DFT results

| Compound | Space group | System | Theory | N(E) within ~0.4 eV of E<sub>F</sub> [states/eV per atom] |
|---|---|---|---|---|
| Ru2B3 | P63/mmc | Os substituting for Ru, 1 in 16 | r²SCAN+SOC | 0.192 |